Calculations on perovskite YGaO<sub>3</sub> with DFT-PBEsol yield a formation energy of -2.85 eV per atom.

With DFT-PBE, we obtain for SnPbTe<sub>2</sub> (R-3m, no. 166) a formation energy of -0.40 eV per atom.

With DFT (LDA), we obtain for monoclinic HfO2 (P21/c) (remark: doubtful: it includes the strain energy of another functional's geometry) a formation energy of -4.02 eV per atom. Measurements on HfO2 (P21/c) find a formation enthalpy of -3.9547 eV/atom (monoclinic, 298 K).

Calculations on CaIrO3-type Ga<sub>2</sub>O<sub>3</sub> (Cmcm, no. 63) with DFT (LDA) (remark: doubtful: it includes the strain energy of another functional's geometry) yield a formation energy of -1.95 eV per atom. When Ga2O3 (monoclinic, C2/m) is measured, the formation enthalpy is -1089.1 kJ/mol (298 K).

Calculations on an atomically thin sheet of TiZrBi<sub>2</sub>Br<sub>2</sub> with MS2 (remark: doubtful: it includes the strain energy of another functional's geometry) yield a formation energy of -0.58 eV per atom.

With DFT-PBE, we obtain for ScGaN<sub>2</sub> (R-3m, no. 166) a formation energy of -0.92 eV per atom.

Calculations on La<sub>3</sub>Rh<sub>2</sub> (R-3, no. 148) with SCAN (remark: doubtful: it includes the strain energy of another functional's geometry) yield a formation energy of -0.73 eV per atom.

Calculations on baddeleyite TiO<sub>2</sub> with DFT-PBE yield a formation energy of -3.01 eV per atom. When TiO2 (phase not stated) is measured, the formation enthalpy is -944 kJ/mol (298 K).